{"compound": "tetragonal Sr2NiH5(100) surface", "space_group": "I4mm", "system": "10.3 Å thick film", "method": "SOGGA", "density of states within about 0.2 eV of the Fermi level [states/eV per atom]": 0.335}
{"compound": "orthorhombic Nb6Mo5Cu(001) surface", "space_group": "Immm", "system": "6.7 Å thick film", "method": "GGA-PBEsol", "density of states within about 0.2 eV of the Fermi level [states/eV per atom]": 1.119}
{"compound": "monoclinic Zr2TaTe6", "space_group": "C2/m", "system": "2D sheet, 2 ML", "method": "DFT-LDA", "density of states within about 0.2 eV of the Fermi level [states/eV per atom]": 0.482}
{"compound": "V3W3Mo2", "space_group": "Immm", "method": "r²SCAN", "density of states within about 0.2 eV of the Fermi level [states/eV per atom]": 0.539}
{"compound": "tetragonal FeRh2Al3(110) surface", "space_group": "P4/mmm", "system": "4.1 Å thick film", "method": "r²SCAN", "density of states within about 0.2 eV of the Fermi level [states/eV per atom]": 0.453, "spin polarisation near the Fermi level [%]": -4.44, "largest spin moment on one atom [μB]": 2.558}
{"compound": "tetragonal La4Cu2O", "space_group": "I4/mmm", "method": "r2SCAN+rVV10", "density of states within about 0.2 eV of the Fermi level [states/eV per atom]": 0.803}
{"compound": "SrScP", "system": "slab cut parallel to the (100) plane, approximately 10 Å thick, indexed in the ordered unit cell, with Zr on the outermost Sc sites", "method": "HSE12s+SOC", "density of states within about 0.2 eV of the Fermi level [states/eV per atom]": 0.704}
{"compound": "BaFe2Se4", "space_group": "I4/m", "system": "(100) surface, 11.5 Å film", "method": "DFT-LDA", "density of states within about 0.2 eV of the Fermi level [states/eV per atom]": 1.055, "spin polarisation near the Fermi level [%]": 9.30, "largest spin moment on one atom [μB]": 1.804}